Calculated properties

With r2SCAN+rVV10, we obtain for one He atom in amorphous Y2Si2O7 (at one cell's lowest site, centred 2.57 Å from the nearest atom of the undisturbed glass, closest contact He to O 2.60 Å, at rest) (remark: a learned potential made the glass) a q_Bader(He) of -0.02 e, a largest single-atom displacement of the glass network of 0.04 angstrom and an E_strain (glass) of 0.00 eV.